DFT results

formula; symmetry; system; method; quadrupole coupling eQVzz/h of ²⁷Al [MHz]; net spin on the atom (in its Voronoi cell) [electrons]
wurtzite AlN; P63mc; Ga on Al's site next to interstitial N, charge +2, spin 1/2, about C1 symmetry, nucleus: Al with 5 N at 1.85 to 2.27 Å, 1.94 Å from the atom with the most spin; PBEsol on HSE06 geometries; 16.2; 0.014
alpha-aluminum(III) oxide; -; tantalum incorporated on the aluminum sublattice, charge -1, spin 3/2, about C3 symmetry, nucleus: Al with 6 O at 1.79 to 2.01 Å, 3.24 Å from the atom with the most spin, mean of 3 alike; r²SCAN on HSE06 geometries; -4.99; 0.007